| crystal | symmetry | theory | volume [Å^3/atom] |
|---|---|---|---|
| YRu2GeAs | I4mm | PET-OMAD-S (machine-learned potential) | 17 |
| YHf2Ir2 | Fmmm | r2SCAN+SOC | 22 |